formula	system	method	result
clean InP(110) surface	reaction SiH4(g) → SiH3* + H* (dissociative adsorption; SiH3 goes to the P atom and H to the In atom) at two top atoms that surface each other across a trough (bare In and bare P), 1.47 nm² supercell	r2SCAN+rVV10	saddle-point distance R(Si···P) of the bond formed in the reaction 2.35 angstrom; saddle-point distance R(H···In) of the bond formed in the reaction 1.83 angstrom; TS bond length of the scissile Si-H bond 2.04 angstrom
otherwise H-covered Si(001)-2×1	reaction SiH2Cl2(g) → SiH2Cl* + Cl* (dissociative adsorption; SiH2Cl goes to the P atom and Cl to the Si atom) at the two atoms of one dimer (bare Si and bare P), 2.36 nm² cell	r2SCAN+rVV10	R(Si-P) in the transition-state geometry, new bond 2.47 angstrom; R(Cl-Si) in the transition-state geometry, new bond 2.30 angstrom; TS bond length of the Si–Cl bond that is cleaved 2.39 angstrom; lower bound on the imaginary frequency of the transition state 143 cm-1